{"formula": "amorphous Sb23Te40Se37", "xc": "a learned potential", "density [g/cc]": 5.494, "number density [atoms/nm³]": 30.55, "⟨r⟩": 2.626}
{"formula": "a-Si₀.₄₆Y₀.₃₄Al₀.₂O₁.₁₁₃N₀.₄₁₂", "xc": "a learned potential", "density [g/cc]": 3.698, "number density [atoms/nm³]": 77.96, "average cation coordination number": 4.903}
{"formula": "amorphous Ge31As22Sn5Se42", "xc": "r²SCAN+rVV10", "remark": "a learned potential made the glass", "density [g/cc]": 4.814, "Young modulus [GPa]": 30.9, "⟨CN⟩": 2.94, "bond length (mean) [Å]": 2.482, "formation energy [eV/atom]": -0.103}
{"formula": "a-Si₂₃Ge₁₆Sb₁₀Te₅₁", "xc": "r²SCAN+rVV10", "remark": "a learned potential made the glass", "density [g/cc]": 4.854, "Young modulus [GPa]": 24.9, "⟨CN⟩": 2.89, "bond length (mean) [Å]": 2.609, "formation energy [eV/atom]": 0.0540}
{"formula": "amorphous 35.1La₂O₃–64.9HfO₂ (mol%)", "xc": "r²SCAN+rVV10", "remark": "a learned potential made the glass", "density [g/cc]": 7.533, "Young modulus [GPa]": 96.6, "average cation coordination number": 6.44, "bond length (mean) [Å]": 2.302, "formation energy [eV/atom]": -3.75}
{"formula": "amorphous 83.5In₂O₃–16.5HfO₂ (mol%)", "xc": "r²SCAN+rVV10", "remark": "a learned potential made the glass", "density [g/cc]": 7.237, "Young modulus [GPa]": 118, "average cation coordination number": 5.74, "bond length (mean) [Å]": 2.162, "formation energy [eV/atom]": -1.99}
{"formula": "a-As₂₄Ga₆Te₇₀", "xc": "a learned potential", "density [g/cc]": 5.487, "number density [atoms/nm³]": 29.64, "⟨r⟩": 2.571}
{"formula": "a-Al₀.₈₂Hf₀.₁₈O₀.₆₆₇N₀.₆₁₅", "xc": "r²SCAN+rVV10", "remark": "a learned potential made the glass", "density [g/cc]": 4.672, "Young modulus [GPa]": 185, "average cation coordination number": 4.47, "bond length (mean) [Å]": 1.913, "formation energy [eV/atom]": -2.34}
{"formula": "amorphous Bi65W35 oxide", "xc": "r²SCAN+rVV10", "remark": "a learned potential made the glass", "density [g/cc]": 7.457, "Young modulus [GPa]": 38.1, "average cation coordination number": 5.47, "bond length (mean) [Å]": 2.169, "formation energy [eV/atom]": -1.79}
{"formula": "a-Sb₉S₅₁Se₄₀", "xc": "r²SCAN+rVV10", "remark": "a learned potential made the glass", "density [g/cc]": 3.355, "Young modulus [GPa]": 10.7, "bond length (mean) [Å]": 2.294, "formation energy [eV/atom]": 0.0586}
{"formula": "Fe₇₄B₂₁Ta₅ metallic glass", "xc": "r²SCAN", "remark": "a learned potential made the glass", "density [g/cc]": 8.122, "bond length (mean) [Å]": 2.482, "formation energy [eV/atom]": 0.0128}
{"formula": "a-Sb₁₃Te₈₂Se₅", "xc": "r²SCAN+rVV10", "remark": "a learned potential made the glass", "density [g/cc]": 5.751, "Young modulus [GPa]": 20.3, "⟨CN⟩": 2.40, "bond length (mean) [Å]": 2.851, "formation energy [eV/atom]": 0.0755}
{"formula": "amorphous Hf47Zr31Y22 oxide", "xc": "r²SCAN+rVV10", "remark": "a learned potential made the glass", "density [g/cc]": 7.365, "Young modulus [GPa]": 141, "average cation coordination number": 6.54, "bond length (mean) [Å]": 2.164, "formation energy [eV/atom]": -3.75}
{"formula": "Ni₃₈Fe₃₇P₁₅Si₁₀ metallic glass", "xc": "r²SCAN", "remark": "a learned potential made the glass", "density [g/cc]": 7.332, "⟨CN⟩": 12.0, "bond length (mean) [Å]": 2.511, "formation energy [eV/atom]": -0.228}
{"formula": "amorphous 48.1Al₂O₃–40ZrO₂–11.9HfO₂ (mol%)", "xc": "r²SCAN+rVV10", "remark": "a learned potential made the glass", "density [g/cc]": 4.487, "Young modulus [GPa]": 140, "average cation coordination number": 5.18, "bond length (mean) [Å]": 1.942, "formation energy [eV/atom]": -3.38}
{"formula": "amorphous 38.8Ta₂O₅–45TiO₂–16.3Al₂O₃ (mol%)", "xc": "r²SCAN+rVV10", "remark": "a learned potential made the glass", "density [g/cc]": 5.930, "Young modulus [GPa]": 101, "average cation coordination number": 5.34, "bond length (mean) [Å]": 1.921, "formation energy [eV/atom]": -3.12}
{"formula": "Fe₈₁B₁₃Si₆ metallic glass", "xc": "r²SCAN", "remark": "a learned potential made the glass", "density [g/cc]": 7.235, "⟨CN⟩": 12.3, "bond length (mean) [Å]": 2.511, "formation energy [eV/atom]": 0.0169}
{"formula": "amorphous 59SiO₂–33SrO–8CaO (mol%)", "xc": "r²SCAN+rVV10", "remark": "a learned potential made the glass", "density [g/cc]": 3.272, "Young modulus [GPa]": 64.7, "average cation coordination number": 5.10, "bond length (mean) [Å]": 2.119, "formation energy [eV/atom]": -3.16}
{"formula": "a-Ge₂₆Se₃₉S₃₅", "xc": "r²SCAN+rVV10", "remark": "a learned potential made the glass", "density [g/cc]": 3.442, "Young modulus [GPa]": 14.1, "⟨CN⟩": 2.52, "bond length (mean) [Å]": 2.297, "formation energy [eV/atom]": -0.179}
{"formula": "amorphous 78.8SiO₂–12.1B₂O₃–9.1P₂O₅ (mol%)", "xc": "r²SCAN+rVV10", "remark": "a learned potential made the glass", "density [g/cc]": 2.192, "Young modulus [GPa]": 52.5, "average cation coordination number": 3.82, "bond length (mean) [Å]": 1.568, "formation energy [eV/atom]": -2.77}
{"formula": "amorphous As35Sb25Se40", "xc": "a learned potential", "density [g/cc]": 4.922, "number density [atoms/nm³]": 33.59, "⟨r⟩": 2.717}
{"formula": "Fe₄₈Co₂₆Nb₁₄Y₁₂ metallic glass", "xc": "r²SCAN", "remark": "a learned potential made the glass", "density [g/cc]": 7.440, "⟨CN⟩": 12.3, "bond length (mean) [Å]": 2.742, "formation energy [eV/atom]": 0.0999}
{"formula": "a-Sb₅₀Ge₁₇Te₂₄Se₉", "xc": "r²SCAN+rVV10", "remark": "a learned potential made the glass", "density [g/cc]": 5.818, "Young modulus [GPa]": 29.2, "⟨CN⟩": 3.00, "bond length (mean) [Å]": 2.787, "formation energy [eV/atom]": 0.0527}
{"formula": "amorphous Pb36Al34Hf30 oxide", "xc": "r²SCAN+rVV10", "remark": "a learned potential made the glass", "density [g/cc]": 7.340, "Young modulus [GPa]": 75.9, "average cation coordination number": 5.09, "bond length (mean) [Å]": 2.148, "formation energy [eV/atom]": -2.80}
{"formula": "a-Si₀.₅₂Al₀.₂₅La₀.₂₃O₁.₅₀₉N₀.₁₆₈", "xc": "a learned potential", "density [g/cc]": 3.559, "number density [atoms/nm³]": 71.91, "average cation coordination number": 4.756}
{"formula": "amorphous 56SiO₂–24GeO₂–20MgO (mol%)", "xc": "r²SCAN+rVV10", "remark": "a learned potential made the glass", "density [g/cc]": 2.879, "Young modulus [GPa]": 69.5, "average cation coordination number": 4.17, "bond length (mean) [Å]": 1.742, "formation energy [eV/atom]": -2.64}
{"formula": "amorphous Sn46Mg28Zn14In12 oxide", "xc": "r²SCAN+rVV10", "remark": "a learned potential made the glass", "density [g/cc]": 5.834, "Young modulus [GPa]": 125, "average cation coordination number": 5.42, "bond length (mean) [Å]": 2.071, "formation energy [eV/atom]": -2.01}
{"formula": "a-SiCaON (29 at.% Si, 11.3 at.% Ca, 40.6 at.% O and 19.1 at.% N)", "xc": "r²SCAN+rVV10", "remark": "a learned potential made the glass", "density [g/cc]": 2.745, "Young modulus [GPa]": 102, "average cation coordination number": 4.57, "bond length (mean) [Å]": 1.960, "formation energy [eV/atom]": -2.45}
{"formula": "amorphous 57.1Nb₂O₅–33.3La₂O₃–9.5TiO₂ (mol%)", "xc": "r²SCAN+rVV10", "remark": "a learned potential made the glass", "density [g/cc]": 5.219, "Young modulus [GPa]": 78.4, "average cation coordination number": 6.40, "bond length (mean) [Å]": 2.198, "formation energy [eV/atom]": -3.23}
{"formula": "amorphous 43.9Al₂O₃–33.1TiO₂–23HfO₂ (mol%)", "xc": "r²SCAN+rVV10", "remark": "a learned potential made the glass", "density [g/cc]": 4.644, "Young modulus [GPa]": 145, "average cation coordination number": 5.20, "bond length (mean) [Å]": 1.903, "formation energy [eV/atom]": -3.32}
{"formula": "Fe₈₃P₁₇ metallic glass", "xc": "r²SCAN", "remark": "a learned potential made the glass", "density [g/cc]": 7.198, "⟨CN⟩": 12.4, "bond length (mean) [Å]": 2.574, "formation energy [eV/atom]": -0.0738}
{"formula": "amorphous Si63Al25Ba12 oxynitride with 36% N", "xc": "r²SCAN+rVV10", "remark": "a learned potential made the glass", "density [g/cc]": 3.213, "Young modulus [GPa]": 113, "average cation coordination number": 4.48, "bond length (mean) [Å]": 1.963, "formation energy [eV/atom]": -2.35}